DFT results

amorphous In-Ga-Zn oxide (In:Ga:Zn = 3:1:1), In atom (neighbours O at 2.07, 2.15, 2.21 and 2.34 Å; nearest metal In at 3.02 Å; 2.2 Å from the defect) with the most spin in its sphere at an O vacancy holding one H (charge 0; as H on metal; the missing O was bonded to 1 In and 3 Zn; nearest metals Zn at 2.0 Å, Zn at 2.0 Å, In at 2.2 Å, Zn at 2.8 Å and In at 3.0 Å)
functional: r2SCAN
remark: a learned potential made the glass; it may ionize in a larger cell; this form is never the stable one in HSE06
s-like net spin within the atom's PAW radius: 0.072 electrons
α minus β p-electron population in the atom's PAW sphere: 0.045 electrons
d-orbital spin population in the atom's PAW sphere: 0.006 electrons

bare tetragonal SrTiO3(001), TiO2-ended, etch step *Ti + *OH + HBr(g) → *Ti-Br + H2O(g) (HBr turning OH into H2O, with its Br going to Ti; once the site has reacted with 1 HBr), 1.21 nm² cell
functional: ωB97M-V//r²SCAN+rVV10
remark: not checked against measurements; a barrierless path may exist; a higher saddle may lie on the way; the reference surface relaxed to a lower form
effective activation energy E_a,eff (largest uphill climb from any state to a later one, desorption included): 0.78 eV

α-Al2O3 (space group R-3c), Ga on Al's site next to interstitial O, charge +1, spin 1/2, about C1 symmetry, nucleus: Al with 6 O at 1.80 to 2.03 Å, 2.77 Å from the atom with the most spin
functional: PBEsol on HSE06 geometries
remark: the isotropic part lacks core polarization
isotropic component of the aluminum-27 hyperfine interaction: 1.73 MHz
²⁷Al dipolar hyperfine coupling b (A_∥ = a_iso + 2b): 1.16 MHz

amorphous Si2N2O with 1.7 NH2, 3.4 OH and 3.4 NH per nm², etch step (*O)Si(OH)3 + H2O(g) + H2O(g) → *OH + H2O(g) + Si(OH)4(g) (H2O breaking the last Si-O back bond, with a second H2O as the proton's relay; once the site has reacted with 2 H2O), at the Si that starts bonded to O at 1.62, O at 1.62, O at 1.63 and O at 1.63 Å, whose 1.62 Å bond breaks, 1.18 nm² cell
functional: RPBE//r²SCAN+rVV10
remark: not checked against measurements; one patch of a glass that a learned potential made; one site of one small amorphous model; the surface is metastable, as it has a lower form
E_coads (both molecules before reaction, negative when bound): -0.44 eV

fluorinated m-HfO2(-111) with 18.3 F/nm², etch step HCl(g) → Cl (on 1 Hf) + H (on 1 O), with the surface's Hf-F and Hf-F formed, and O-Hf and Hf-F parted (HCl splitting its H-Cl bond, starting over Hf and O), simulation cell with a 1.31 nm² cross-section parallel to the surface
functional: rev-vdW-DF2//r²SCAN+rVV10
remark: not checked against measurements; a higher saddle may lie on the way; the saddle covers only a later part of the step; the saddle covers only part of the step; the surface is metastable, as it has a lower form
reverse reaction barrier: 0.01 eV

zircon (ZrSiO4), pair made of Al at the Si position and an O monovacancy (Al_Si–V_O), charge 0, spin 1/2, about Cs symmetry, nucleus: Al with 3 O at 1.71 to 1.72 Å, part of the defect and with the most spin
functional: HSE06
aluminum-27 nuclear quadrupole coupling eQV_zz/h: 14.5 MHz
electric field gradient asymmetry parameter: 0.83
Voronoi spin population of the atom: 0.395 electrons
spin-up minus spin-down s occupation in the atom's PAW sphere: 0.032 electrons
net p-electron spin within the atom's projector augmented-wave sphere: 0.059 electrons
d-orbital spin population in the atom's PAW sphere: 0.013 electrons

(111)-oriented polar orthorhombic ZrO2 (space group Pca2_1) between short-circuited (0001)-oriented cobalt electrodes, 6 cation planes thick, hcp Co strained to fit the film, abrupt single-domain model, polarization counted from cubic fluorite, at the interface that the polarization points away from
functional: r²SCAN+rVV10
remark: not checked against measurements; an electrode reconstructed
distance along the interface normal from the film's last cations to the 1st electrode layer: 2.79 angstrom
interface-plane rumpling on the electrode side: 0.35 angstrom
σ_Bader (electrode half next to the interface): 1.60 e/nm²
mean magnetic moment in the electrode's first plane: 1.83 μB
avg. Bader charge, outermost film O: -1.29 e
largest outward offset of the film's O from its terminal cation layer: 1.29 angstrom

Ir atom inserted into amorphous AlN, defect charge +2, E_F at mid-gap, mean over cells (lowest-energy site in each)
functional: DD-PBE0 on r²SCAN geometries
remark: not checked against measurements; a learned potential made the glass; charge or spin leaves the guest in some cells
solution energy (atomic Ir reference): -3.04 eV

wurtzite-type AlN with gallium substituted on 12.5% and yttrium on 12.5% of the cation sites, zero external stress, single Al36Ga6Y6N48 SQS cell, concerted ferroelectric switching via layered hexagonal geometry
functional: r2SCAN
remark: not checked against measurements
polarization reversal barrier: 253.1 meV per formula unit
energy of the polarization-reversed state with respect to the starting state, for a fixed dopant arrangement: -1.9 meV per formula unit

4H-SiC (space group P63mc), Mg on Si's site next to a vacancy of C, 4H polytype, charge -1, Cs symmetry, local vibrational mode: the 3rd highest of 3, mostly of atoms other than the defect's Mg, in a phonon gap
functional: r2SCAN
remark: its lab check passed, but had no case like this
harmonic wavenumber: 684 cm⁻¹
harmonic frequency with ²⁶Mg replacing ²⁴Mg at the defect's Mg site: 683 cm⁻¹

reaction N2H4* → 2 NH2* on Mo(110) precovered with 1.1 PhMe per nm², 1.75 nm² of surface per periodic cell
functional: RPBE//rev-vdW-DF2
remark: any barrier to entering the layer is left out
energy of the activated complex relative to the reactant in the gas phase: -0.40 eV

trinickel silicide (Ni3Si) (space group #221), V_Si–Cl complex, Cl neighboring 12 Ni, incl. Si vacancy formation, μ_Cl from HCl with H2 as product, μ_Si from pure Si
functional: r²SCAN+rVV10 on rescaled r²SCAN geometries
remark: not checked against measurements
energy of solution ΔE_sol (ZPE not included): 5.41 eV
solution energy E_sol with r²SCAN ZPE: 5.39 eV

cleavage of hydrogen from surface-bound SiHCH3, with SiCH3 and H both staying adsorbed, on Mo5Si3(110) terminated by silicon
functional: r²SCAN+rVV10//rev-vdW-DF2
remark: not checked against measurements
reaction energy for separately adsorbed reactants and products: -0.32 eV

CoCp2 adsorbed on hydroxylated bixbyite Y2O3(111), with 3.1 bridging OH per nm², coverage 0.52 per nm², intact
functional: RPBE-D3//r²SCAN+rVV10
remark: not checked against measurements
E_ad (negative values indicate attraction to the surface): -0.83 eV

amorphous indium zinc oxide with an atomic In:Zn ratio of 1:1, O atom (bonded to 1 In and 3 Zn; 2.95 Å from the defect) at interstitial H (charge -1; as H on metal; nearest metals In at 1.8 Å, In at 1.9 Å, Zn at 2.9 Å, Zn at 3.0 Å and Zn at 3.2 Å)
functional: LAK on r²SCAN geometries
remark: such values missed their lab check; a learned potential made the glass; usually not the lowest form at this charge
¹⁷O C_Q: 1.17 MHz

amorphous In-Zn oxide (In:Zn = 1:2), O atom (bonded to 2 In and 2 Zn; 3.77 Å from the defect) at an O vacancy (charge +2; the missing O was bonded to 5 Zn; nearest metals Zn at 2.0 Å, Zn at 2.1 Å, Zn at 2.1 Å, Zn at 2.5 Å and Zn at 2.5 Å)
functional: HSE06 on r²SCAN geometries
remark: such values missed their lab check; a learned potential made the glass; includes a lasting rearrangement of the glass
¹⁷O C_Q: -2.90 MHz

Mg3CdTe4 (space group #215), Na at the Cd position (Na_Cd), ordered alloy, chemical potentials referenced to the elemental phases
functional: rev-vdW-DF2 with HSE06 band edges
remark: not checked against measurements
formation energy for E_F in the middle of the band gap: -0.09 eV
stable charge state q at midgap E_F: -1 e

α-cristobalite SiO2(101) with 4.9 single silanols per nm², band of the bend of OH bonded to Si (the higher in wavenumber of 2 such; one mode per cell) at the reacting site after the step O-H* + SiMe3(OMe) → O-SiMe2(OMe)* + CH4, 1.6 nm² cell
functional: PBEsol
remark: such values missed their lab check in r2SCAN+rVV10; the product may have lower forms
harmonic wavenumber: 1077 cm⁻¹

Pca2₁ HfO2 with 6.25% Ba on cation sites, compensated by vacancies on 3.12% of O sites, epitaxially strained to the (001) plane of the polar phase at -2% biaxial strain, in its own lowest-energy orientation, single Hf30Ba2O62 SQS
functional: r²SCAN+rVV10
effective coordination number (ECN) of Ba: 6.7
d_mean(Ba), bond length: 2.604 angstrom
effective coordination number (ECN) of Hf: 6.5
d_mean(Hf), bond length: 2.123 angstrom
effective coordination number (ECN) of O: 3.2
d_mean(O), bond length: 2.124 angstrom

monoclinic zirconia (space group #14), pair made of Nb at the Zr position and Si at the Zr position (Nb_Zr–Si_Zr), charge -1, spin 1, about C1 symmetry, nucleus: Nb with 7 O at 2.15 to 2.30 Å, part of the defect and with the most spin
functional: PBEsol on HSE06 geometries
remark: transition-metal guests' couplings missed their lab check; the orbital term is left out, and may be large
dipolar ⁹³Nb hyperfine coupling T (A∥ = A_iso + 2T): 25.1 MHz

pristine Cu2O (111) facet, Hf atom (in C13H17HfO; bonded to O and 10 C, and to O of the surface) of reacted Hf(MeCp)2Me(OMe) (split into C13H17HfO (on O) and CH3 (on Cu)), adsorbed at an areal density of 0.81/nm²
functional: r²SCAN+rVV10
remark: another termination may be more stable; the surface is metastable, as it has a lower form; includes a rearrangement of the slab; other products may be lower
length of the Hf–O bond: 1.94 angstrom
shortest Hf–C bond: 2.50 angstrom
largest bonded Hf–C distance: 2.58 angstrom
length of the Hf-O bond to the substrate: 2.09 angstrom
Δz above the uppermost heavy atom of the adsorbate-free surface: 2.2 angstrom

reaction Hf(N(CH3)2)2CpN* → Hf(N(CH3)2)2(Cp)* + N* on Hf/N-terminated HfN(100)
functional: harmonic transition-state theory on RPBE//rev-vdW-DF2
remark: a lower minimum than the products' lies just after the saddle; only an estimate, as no saddle converged
log10 of the reverse rate constant in s⁻¹ at 300 °C, per site at unit coverages: 9.0

the reaction Al(CH3CH(CH2)CH3)3* → Al(CH3CH(CH2)CH3)2* + CH3CH(CH2)CH3* on Al-terminated RuAl(100) precovered with 6.2 CO per nm², 1.61 nm² cell
functional: harmonic transition-state theory on optB88-vdW//rev-vdW-DF2
remark: the same calculation in rev-vdW-DF2 missed its lab check on clean surfaces' barriers; the barrier may be far too high, as the path may not begin at the reactant's lowest pose; the layer rearranges into a higher form than its reference, and a lower one may exist; any barrier to entering the layer is left out; only an estimate, as no saddle converged; may be too fast, as any rise to the separated fragments isn't counted
log10(reaction probability per collision from the gas) at 300 °C, site blocking by the layer ignored: -2.9

aluminum nitride (AlN), Sr at the Al position (Sr_Al), charge +2, spin 3/2, about Cs symmetry, nucleus: Al with 4 N at 1.87 to 1.92 Å, 1.92 Å from the atom with the most spin
functional: PBEsol on HSE06 geometries
remark: the ground state is unsure; the isotropic part lacks core polarization
isotropic component of the aluminum-27 hyperfine interaction: -6.38 MHz
²⁷Al dipolar hyperfine coupling b (A_∥ = a_iso + 2b): 0.21 MHz